HSE predicts that Ni on B's site in BN (space group F-43m) (charge +1, spin 1, about Cs symmetry) has a net spin on all the B atoms of 0.04 electrons, a net spin on all the N atoms of 0.59 electrons and a net spin on all the Ni atoms of 1.37 electrons. r2SCAN on HSE06 geometries predicts that a substitutional Ge impurity at the Si site next to a substitutional B impurity at the C site in 4H-silicon carbide (4H phase, S = 1/2 center at the Si h site and C k site, net charge 0 e, local symmetry close to C1) has a net spin on all the B atoms of 0.28 electrons, a net spin on all the C atoms of 0.55 electrons, a net spin on all the Ge atoms of 0.06 electrons and a net spin on all the Si atoms of 0.11 electrons.